Calculated properties

Crystal, Space group, Functional, Result
VCo2Zn, P4/mmm, r²SCAN, maximum spin moment within an atomic sphere 1.30 Bohr magnetons
TlFe(CO3)2, R-3, r²SCAN+U, maximum spin moment within an atomic sphere 4.05 Bohr magnetons
RbMgMnBr5, C2/c, r²SCAN+U+rVV10, maximum spin moment within an atomic sphere 4.43 Bohr magnetons
YCrTeO₆, P3̄1c, r²SCAN+U, maximum spin moment within an atomic sphere 2.42 Bohr magnetons
Li₂VO(SO₄)₂, I4cm, r²SCAN+U, maximum spin moment within an atomic sphere 0.72 Bohr magnetons; average spin splitting in the highest 1 eV of occupied states 0.000 eV; mean spin-splitting energy over the first 1 eV of the unoccupied bands 0.00 eV
Cs₂FeVS₄, Fddd, r²SCAN+rVV10, maximum spin moment within an atomic sphere 3.02 Bohr magnetons
Sc₃Mg₂Co, Cmmm, r²SCAN, maximum spin moment within an atomic sphere 0.69 Bohr magnetons
TlFeCl₄, P2₁/m, r²SCAN+U+rVV10, maximum spin moment within an atomic sphere 3.89 Bohr magnetons